DFT results

BSb (space group F-43m), Si substituting for B, 1 in 16 / DFT-PBE (remark: doubtful) / net μ$_{spin}$ per cell: 0.333 μ_B / maximum local spin moment: 0.015 μ_B
Ga$_{3}$Al$_{3}$P$_{2}$As$_{4}$ (space group P3m1, no. 156), neutral $\mathrm{V_{P}}$ defect (next to 1 Al and 3 Ga), 36-atom supercell / DFT-PBE (remark: doubtful) / net μ$_{spin}$ per cell: 0.491 μ_B / maximum local spin moment: 0.041 μ_B